compound; system; theory; remark; formation energy (q = 0) [eV]; formation energy (q = -1) [eV]; formation energy (q = -2) [eV]
Ge vacancy near the interface of coherently strained Ge on Si(001); 8.0 Å past interface 1 into germanium, position bonded to 4 Ge, electron chemical potential at the Ge VBM, atomic chemical potential from Ge; HSE06 hybrid DFT; "one site in one model; not checked against measurements"; 1.68; 1.76; 2.03